First-principles data

When H2 adsorbed on a full inhibitor layer of 2,2,6,6-tetramethyl-3,5-heptanedione (enol) (bound by Hthd + OH* → C11H19O2* + H2O; 1.4 per nm²) on amorphous SiO2 with 4.1 OH per nm² (1.45 nm² cell, gas at 10 Pa) is calculated with transition-state theory on HSE06-D3(BJ)//r2SCAN+rVV10 (remark: r2SCAN+rVV10 missed its lab check on layers' densities and losses; one patch of a glass that a learned potential made; the reference surface relaxed to a lower form; the slab has a lower form), the log10 θeq of the intact molecule at 250 °C, neglecting reactions is -8.6.